{"formula": "gaseous SiMe2(OtBu)⁺", "case": "singlet, cation of: (tert-butoxo)dimethylsilicon", "xc": "ωB97X-D3(BJ)", "Si–C distance (center to ligand) [angstrom]": 1.820, "Si–O distance [angstrom]": 1.564, "C-Si-C bond angle [deg]": 121, "min ∠C-Si-O [deg]": 116, "largest C–Si–O bond angle [deg]": 123}
{"formula": "transition state of the gas-phase reaction Mo(MeCp)(CO)2(NO) + Si(NH2)4 → Mo(NH2)(CO)2(NO) + Si(NH2)3(cyclo[C(CH3)CHCHCHCH])", "case": "singlet path, step 2 of 2; second reactant: a molecular model of an amino group; surface modeled: silicon nitride", "xc": "ωB97X-D3(BJ)", "remark": "another of the model's groups binds in the highest saddle, which may lie too low", "r(Si–C) for the bond made in the reaction [angstrom]": 1.90, "Mayer bond order (MBO) of the Si–C bond created during the reaction": 0.88}
{"formula": "second transition state in the aqueous cleavage of the Si-C bond of Si(OH)F2-CH3 (a cluster model of a low-k organosilicate) by acid hydrolysis with H3O⁺", "case": "3 further explicit waters, etchant at 1 mol/L, associative path; at this point: Si-C breaks and 3 H transfers", "xc": "B3LYP-D4/C-PCM", "Si–C_LG distance (LG: leaving group) [angstrom]": 2.011, "imag. freq. (abs. value) [cm-1]": 1187}
{"formula": "first transition state in the aqueous cleavage of the Si-C bond of Si(OH)3-CH2SiH3 (a cluster model of SiC or SiCO) by HF2⁻", "case": "4 further explicit waters, etchant at 1 mol/L, associative path; at this point: Si-F forms", "xc": "B3LYP-D4/C-PCM", "Si–C_LG distance (LG: leaving group) [angstrom]": 1.853, "imag. freq. (abs. value) [cm-1]": 165, "silicon–fluorine separation along the forming bond [angstrom]": 2.296, "entering group–reaction centre–leaving group angle [deg]": 85}
{"formula": "second transition state in the aqueous cleavage of the Si-C bond of SiF3-CH3 (a cluster model of a low-k organosilicate) by HF2⁻", "case": "2 further explicit waters, etchant at 1 mol/L, associative path; at this point: Si-F forms and H transfer", "xc": "B3LYP-D4/C-PCM", "Si–C_LG distance (LG: leaving group) [angstrom]": 1.890, "imag. freq. (abs. value) [cm-1]": 239, "silicon–fluorine separation along the forming bond [angstrom]": 2.083, "entering group–reaction centre–leaving group angle [deg]": 179}
{"formula": "intermediate in the aqueous cleavage of the Si-C bond of Si(CH2SiH3)F2-CH2SiH3 (a cluster model of SiC or SiCO) by HF", "case": "3 further explicit waters, etchant at 1 mol/L, associative path; at this point: adduct", "xc": "B3LYP-D4/C-PCM", "Si–C_LG distance (LG: leaving group) [angstrom]": 1.871}
{"formula": "the second transition state in the aqueous cleavage of the Si-C bond of Si(OH)3-C(SiH3)3 (a cluster model of SiC or SiCO) by HF2⁻", "case": "3 further explicit waters, etchant at 1 mol/L, associative path; at this point: Si-C breaks", "xc": "B3LYP-D4/C-PCM", "Si–C_LG distance (LG: leaving group) [angstrom]": 3.027, "imag. freq. (abs. value) [cm-1]": 62}
{"formula": "second transition state in the aqueous cleavage of the Si-C bond of SiF3-CH(SiH3)2 (a cluster model of SiC or SiCO) by OH⁻", "case": "3 further explicit waters, etchant at 1 mol/L, associative path; at this point: Si-C breaks", "xc": "B3LYP-D4/C-PCM", "Si–C_LG distance (LG: leaving group) [angstrom]": 3.015, "imag. freq. (abs. value) [cm-1]": 163}
{"formula": "the second transition state in the aqueous cleavage of the Si-C bond of Si(OH)3-C(SiH3)3 (a cluster model of SiC or SiCO) by OH⁻", "case": "3 further explicit waters, etchant at 1 mol/L, associative path; at this point: Si-C breaks and H transfer", "xc": "B3LYP-D4/C-PCM", "Si–C_LG distance (LG: leaving group) [angstrom]": 2.548, "imag. freq. (abs. value) [cm-1]": 164}
{"formula": "gas-phase reaction CoCp(CO) + Si(CH3)(OSiH3)3 → Co(Si(OSiH3)3)(CH3)Cp(CO)", "case": "second reactant: a molecular model of a methyl; surface modeled: a low-k organosilicate", "xc": "ωB97X-D3(BJ)", "remark": "a species has a lower, rearranged form; a species is a high-lying singlet, not what would really form", "Si···C distance for the cleaved bond in the product [angstrom]": 2.72, "Mayer's bond order for the ruptured silicon-carbon bond in the reaction product": 0.14, "Co–Si internuclear separation for the product's new bond [angstrom]": 2.18, "Co–Si Mayer bond order in the product (new bond)": 0.83, "Co–C internuclear separation for the product's new bond [angstrom]": 1.98, "Co–C Mayer bond order in the product (new bond)": 0.93}
{"formula": "gas-phase Al(CH₃)₂Cl + Si₂H₆ silylation product complex before separation into Al(SiH₃)(CH₃)Cl and SiH₃CH₃", "case": "S = 0", "xc": "ωB97X-D3(BJ)", "r(Si–C) for the bond made in the reaction [angstrom]": 1.85, "Mayer bond order (MBO) of the Si–C bond created during the reaction": 1.15}
{"formula": "the gas-phase protolysis Si(CH3)3(N(CH3)2) + HCl → SiCl(CH3)2(N(CH3)2) + CH4", "xc": "ωB97X-D3(BJ)", "internuclear separation of the reacting Si–C bond in the first reactant [angstrom]": 1.87, "Mayer bond order of the first reactant's reacting silicon–carbon bond": 1.13, "Hirshfeld charge q_Si in reactant 1 [e]": 0.41, "second reactant's reacting H–Cl bond length [angstrom]": 1.28, "H–Cl Mayer bond order in the second reactant (reacting bond)": 0.99}